Simulation summary

When O-vacancy defect near the interface of an amorphous Al2O3 film on amorphous SiO2 (2.1 Å into the amorphous Al2O3 from interface 1) is calculated with DFT (r2SCAN) (remark: one site in one model; a metastable level in HSE06; the same calculation in HSE06 missed its lab check), the thermodynamic charge-state transition energy (+1/0) measured from the valence band top of amorphous Al2O3 is 2.51 eV.